r2SCAN+rVV10 run on non-crystalline SiO₂ with 4.1 surface OH groups per square nanometer, reaction O-H* + RuO4 → O-RuO3(OH)* at a full inhibitor layer of butanoic acid (bound by nPrCOOH + OH* → C4H7O2* + H2O; 3.4 per nm²), 1.45 nm² cell (remark: an unconfirmed saddle; one patch of a glass that a learned potential made; the slab has a lower form) finished: reacting H-O distance at the transition state (shorter of two) = 1.10 Å, longer active H-O distance in the transition state = 1.35 Å, d(Ru–O) of the reacting pair at the TS = 2.32 Å